DFT results

Compound & System & Functional & Remark & Effective activation Gibbs energy at 25 °C (maximum rise above the lowest preceding minimum, reactants included) [kJ mol⁻¹] \\
\hline
Si-O scission by HF$_2$⁻(aq) in Si(OH)$_3$-OGa(OH)$_2$(H$_2$O) (Ga silicate cluster) & with 3 extra explicit water molecules and 1 M etchant, via an associative route other than the lowest route identified & ωB97M-V/C-PCM//B3LYP-D4 & this method missed its lab check; the metal has fewer neighbors than in many solids, so may react far more easily than its film; the metal may hold too few waters; forms with a further bridge, which can be much lower, were left out & 44.8 \\